First-principles data

According to r2SCAN meta-GGA, Sn substituting for Bi in a sheet of BiSb3S3Te3 (1 in 4) (remark: doubtful: this method may have relaxed the cell to another structure than the given one) has a CBM depth below vacuum of 5.14 eV.
At the DFT (PBEsol) level, the (001) surface of NbIr (Pmma) (14.5 Å film) shows a mean distance to the closest neighbouring atom of 2.716 Å, a slab thickness between the outermost nuclei of 13.68 Å and a shortest interatomic contact of 2.667 Å.